{"formula": "Co1 Cu1 H6 K2", "sg": "P-3m1", "xc": "r2SCAN", "remark": "doubtful", "harmonic mean of the directional hole effective masses [m_e]": 1.911}
{"formula": "Ca1 Zn2", "sg": "P63/mmc", "case": "neutral zinc vacancy defect (v(Zn)) (12-fold site), 36-site supercell", "xc": "HSE12", "electronic density of states near the Fermi level (within about 0.4 eV) [states/eV per atom]": 0.345}
{"formula": "monoclinic YAM", "xc": "DD-PBE0", "computed bandgap energy [eV]": 6.94}
{"formula": "Ag3 Ge1 Mg4", "sg": "R-3m", "xc": "OFR2", "electronic density of states near the Fermi level (within about 0.4 eV) [states/eV per atom]": 0.281}